DFT results

the rubidium titanium aluminum phosphide Rb$_{2}$TiAl$_{2}$P$_{4}$ (P4$_{2}$/mcm, No. 132) was studied in r²SCAN+rVV10, where its density equals 2.91 g/cm^3, its energy relative to competing phases equals 67 meV per atom and its atomisation energy per atom equals 3.92 eV per atom.

Within r2SCAN meta-GGA, the calcium bismuth sulfide CaBi$_{6}$S$_{4}$ (R-3m, No. 166) is found to have a density of 7.14 g/cm^3, an energy relative to competing phases of 53 meV per atom, an atomisation energy per atom of 3.10 eV per atom and a density of states at the Fermi level of 0.11 per eV per atom.

Within r2SCAN meta-GGA, Na3IrB (P4/nmm) is found to have a density of 3.62 g/cm^3, an energy relative to competing phases of 40 meV per atom, an atomisation energy per atom of 3.47 eV per atom and a density of states at the Fermi level of 0.29 per eV per atom.

Within r2SCAN meta-GGA, CoNi4Zn2Si8 (C2/m) (no spin) is found to have a density of 5.47 g/cm^3, an atomisation energy per atom of 4.57 eV per atom and a density of states at the Fermi level of 0.326 per eV per atom.